Computed values

At the PBE level, a Si_Pb center in beta-PbF2 (1 in 8) shows a length of lattice vector a of 6.114 Å, a ⟨dNN⟩ (dopant site, 8-fold coordination) of 2.764 Å and a volumetric strain based on volume per atom of 6.152 %.

When GaSb (F-43m) is measured, a = 6.095 Å (sphalerite, 298 K) and the density is 5.6 g/cm³. At the PBE level, zinc-blende GaSb shows a length of lattice vector a of 6.212 Å, a volumetric mass density of 5.307 g/cm³, a mean nearest-neighbour (NN) spacing of 2.690 Å and a minimum atomic pair distance r_min of 2.690 Å.

At the r2SCAN level, a W_Nb center in HfTaNbC3 (I4mm) (1 in 5) shows a length of lattice vector a of 3.192 Å, a cell length c of 13.53 Å, a ⟨dNN⟩ (dopant site, 6-fold coordination) of 2.241 Å and a volumetric strain based on volume per atom of -0.628 %.

In the lab, PbS (Fm-3m) shows a = 5.94 Å (300 K) and a density of 7.5 g/cm³ (300 K). According to PBEsol, rock-salt PbS has a length of lattice vector a of 5.908 Å, a volumetric mass density of 7.707 g/cm³, a mean nearest-neighbour (NN) spacing of 2.954 Å and an average distance between Pb and its 6 nearest neighbours of 2.954 Å.

According to r²SCAN+D3(BJ), Sn substituting for Al (site 3 of 4) in Al4Se3S (P3m1) (1 in 16) has a length of lattice vector a of 3.699 Å, a cell length c of 16.29 Å, a ⟨dNN⟩ (dopant site, 4-fold coordination) of 2.633 Å and a volumetric strain based on volume per atom of -0.191 %.

According to LDA, Ge substituting for Si in Ta2Si (I4/mcm) (1 in 8) has a length of lattice vector a of 6.108 Å, a cell length c of 5.042 Å, a ⟨dNN⟩ (dopant site, 10-fold coordination) of 2.617 Å and a volumetric strain based on volume per atom of 0.493 %.

According to PBEsol, PdNi (C2/m) has a length of lattice vector a of 8.775 Å, a lattice parameter b of 2.661 Å, a cell length c of 4.440 Å, a volumetric mass density of 10.87 g/cm³, a mean nearest-neighbour (NN) spacing of 2.510 Å and a lattice parameter β (conventional cell) of 103.3 deg.

According to PBE, Ga substituting for Si (site 1 of 3) in W3MoSi8 (C2/m) (1 in 24) has a length of lattice vector a of 9.127 Å, a lattice parameter b of 9.125 Å, a cell length c of 4.564 Å, a ⟨dNN⟩ (dopant site, 10-fold coordination) of 2.659 Å and a volumetric strain based on volume per atom of 0.492 %.